Computed values

At the r2SCAN+rVV10 level, Im-3m W(110) on Ibam Ba2ZnAs2(010) shows a d_min (film–substrate) of 2.57 Å and an interfacial dipole of 2.95 eV.

According to HSE06+SOC, the Zn0.4375Mg0.5625S0.5625Te0.4375/InP heterojunction, pseudomorphic on InP(110) (remark: this method failed a lab check: barrier for electrons) has a conduction-band offset (InP minus Zn0.4375Mg0.5625S0.5625Te0.4375) of -0.750 eV.